Q: What does transition-state theory on optB88-vdW//r²SCAN+rVV10 give for the reaction Hf(NMe2)4 → C8H23HfN4* + H* (by C-H scission; Hf(NMe2)4 = tetrakis(dimethylamido)hafnium) at a full inhibitor layer of butyl(dimethylamino)dimethylsilane (bound by SiMe2(nBu)(NMe2) → SiC8H20N* + ½ H2; 2.0 per nm²) on W(110) (clean surface) (10 Pa gas pressure, 1.48 nm² cell) (remark: not checked against measurements; an unconfirmed saddle; the inhibitors move aside, over an unknown barrier; with estimated vibrations)?
A: The Arrhenius activation energy of the reaction from the adsorbed state at 250 °C is 1.43 eV, the log10 of the rate constant from the adsorbed state in s⁻¹ at 250 °C is -5.2, the lg(k<sub>rev</sub>/s⁻¹), T = 250 °C is 7.3 and the base-10 logarithm of the reactive sticking coefficient, 250 °C is -13.8.

Q: What does transition-state theory on optB88-vdW//r²SCAN+rVV10 give for the reaction [C4H9S]* + MoF6 → F* + [C4H9S]MoF5* at a full inhibitor layer of butanethiol (bound by BuSH → C4H9S* + ½ H2; 5.6 per nm²) on clean TiN (100) facet (10 Pa gas pressure, 1.78 nm² cell) (remark: not checked against measurements; from a constrained structure, not a true saddle; its electronic state is in doubt; the adsorbed precursor is ionized, so this holds only at about one per cell; the reference layer relaxed to a lower form; the top may be a constrained point on the way into the layer; with estimated vibrations)?
A: The Arrhenius activation energy of the reaction from the adsorbed state at 400 °C is 1.89 eV and the log10 of the rate constant from the adsorbed state in s⁻¹ at 400 °C is -2.0.

Q: What does transition-state theory on r²SCAN+rVV10 give for the reaction aniline → NHPh* + H* (by N-H scission, opening one of the surface's Si-N bonds) on a-Si<sub>3</sub>N<sub>4</sub> with 4.3 F/nm² and 4.3 NH/nm² (10 Pa gas pressure, 1.16 nm² cell) (remark: this method missed its lab check on sticking probabilities; its edge-sharing tetrahedra may be unusually reactive; one patch of a glass that a learned potential made; the slab has a lower form)?
A: The Arrhenius activation energy of the reaction from the adsorbed state at 250 °C is 1.11 eV, the log₁₀ of the Arrhenius prefactor for the surface reaction starting from the adsorbed state, in s⁻¹, at 250 °C is 12.8, the log10 of the rate constant from the adsorbed state in s⁻¹ at 250 °C is 2.2, the lg(k<sub>rev</sub>/s⁻¹), T = 250 °C is -1.6 and the log10 of the forward rate per site in s⁻¹ at 250 °C, ignoring the reverse reaction is -4.3.

Task: estimate the transition-state theory on ωB97M-V//r²SCAN+rVV10 result for the reaction Mo(CO)6 → Mo(CO)5* + CO on F-terminated amorphous SiO<sub>2</sub> (4.1 F nm⁻²) (10 Pa gas pressure, 1.45 nm² cell) (remark: r2SCAN+rVV10 missed its lab check on sticking probabilities; one patch of a glass that a learned potential made; the saddle may be that of another motion; the slab has a lower form).
Answer: Arrhenius activation energy of the reaction from the adsorbed state at 250 °C 1.46 eV, log10 of the rate constant from the adsorbed state in s⁻¹ at 250 °C 0.4, lg(k<sub>rev</sub>/s⁻¹), T = 250 °C 10.8 and base-10 logarithm of the reactive sticking coefficient, 250 °C -11.4

Q: What does transition-state theory on r²SCAN+rVV10 give for the reaction [C4H10O3P]* + Mo(cht)(CO)3 → [C4H10O3P]Mo(cht)(CO)2* + CO (Mo(cht)(CO)3 = tricarbonyl(cycloheptatriene)molybdenum) at a full inhibitor layer of butylphosphonic acid (bound by BuPO3H2 + OH* → PC4H10O3* + H2O; 5.4 per nm²), less one molecule per cell, on amorphous Al<sub>2</sub>O<sub>3</sub> with 7.2×10¹⁴ OH/cm² (10 Pa gas pressure, 1.11 nm² cell) (remark: not checked against measurements; an unconfirmed saddle; one patch of a glass that a learned potential made; the reference layer relaxed to a lower form; the slab has a lower form; with estimated vibrations)?
A: The Arrhenius activation energy of the reaction from the adsorbed state at 250 °C is 2.11 eV, the log₁₀ of the Arrhenius prefactor for the surface reaction starting from the adsorbed state, in s⁻¹, at 250 °C is 11.8, the log10 of the rate constant from the adsorbed state in s⁻¹ at 250 °C is -8.5, the lg(k<sub>rev</sub>/s⁻¹), T = 250 °C is 11.4 and the base-10 logarithm of the reactive sticking coefficient, 250 °C is -20.8.

Task: estimate the transition-state theory on optB88-vdW//r²SCAN+rVV10 result for the reaction Mo(C6H6)2 → C12H11Mo* + H* (by C-H scission) on bare Ru(0001) (1.01 nm² cell, gas at 10 Pa) (remark: r2SCAN+rVV10 missed its lab check on sticking probabilities; crowded by its periodic images; the adsorbed molecule has a nearly broken bond).
Answer: Arrhenius activation energy of the reaction from the adsorbed state at 250 °C 1.01 eV and log10 of the rate constant from the adsorbed state in s⁻¹ at 250 °C 4.2

Task: estimate the transition-state theory on rev-vdW-DF2//r²SCAN+rVV10 result for the reaction RuO4 → RuO3* + O* at a full inhibitor layer of 2,2,6,6-tetramethyl-3,5-heptanedione (enol) (bound by Hthd → C11H19O2* + ½ H2; 1.3 per nm²) on bare Cu(111) (1.48 nm² cell, gas at 10 Pa) (remark: not checked against measurements; from a constrained structure, not a true saddle; the inhibitors move aside, over an unknown barrier; with estimated vibrations).
Answer: Arrhenius activation energy of the reaction from the adsorbed state at 250 °C 0.61 eV, log10 of the rate constant from the adsorbed state in s⁻¹ at 250 °C 7.3, lg(k<sub>rev</sub>/s⁻¹), T = 250 °C 12.5 and log10 of the forward rate per site in s⁻¹ at 250 °C, ignoring the reverse reaction 4.3

Q: What does transition-state theory on optB88-vdW//r²SCAN+rVV10 give for the reaction C5H7O2* + H2O → Hacac + OH* at a full inhibitor layer of acetylacetone (enol) (bound by Hacac → C5H7O2* + ½ H2; 3.3 per nm²) on Mo(110) (clean surface) (10 Pa gas pressure, 1.54 nm² cell) (remark: r2SCAN+rVV10 missed its lab check on layers' densities and losses; a higher saddle may lie on the way; includes a rearrangement of the surface; the reference surface relaxed to a lower form; with estimated vibrations)?
A: The Arrhenius activation energy of the reaction from the adsorbed state at 250 °C is 0.66 eV and the log10 of the rate constant from the adsorbed state in s⁻¹ at 250 °C is 7.0.